Simulation summary

## Cl-covered α-cristobalite SiO₂(101) (Cl coverage 4.9 nm⁻²), reaction Cl* + BuSH → SBu* + HCl (BuSH = butanethiol), 1.63 nm² slab cell, gas phase at 10 Pa
transition-state theory on ωB97M-V//r²SCAN+rVV10 results
remark: not checked against measurements
Arrhenius activation energy of desorption of the gaseous product (250 °C): 0.20 eV
log10 of the rate constant of desorption of the gaseous product in s⁻¹ (250 °C): 13.0

## amorphous Si3N4 with 4.3 NH2 and 4.3 NH per nm², reaction NH2* + triazole → C2H2N3* + NH3 (triazole = 1,2,4-triazole), 1.16 nm² cell, gas at 10 Pa
transition-state theory on r²SCAN+rVV10 results
remark: not checked against measurements; its edge-sharing tetrahedra may be unusually reactive; one patch of a glass that a learned potential made; the slab has a lower form
Arrhenius activation energy of desorption of the gaseous product (250 °C): 0.34 eV
log10 of the prefactor of desorption of the gaseous product in s⁻¹ (250 °C): 14.8
log10 of the rate constant of desorption of the gaseous product in s⁻¹ (250 °C): 11.5

## amorphous HfO₂ film surface with an areal OH density of 6.7/nm², reaction OH* + BuNH2 → C4H10N* + H2O (BuNH2 = butylamine), 1.19 nm² slab cell, gas phase at 10 Pa
transition-state theory on rev-vdW-DF2//r²SCAN+rVV10 results
remark: not checked against measurements; one patch of a glass that a learned potential made
Arrhenius activation energy of desorption of the gaseous product (250 °C): 0.76 eV
log10 of the rate constant of desorption of the gaseous product in s⁻¹ (250 °C): 9.4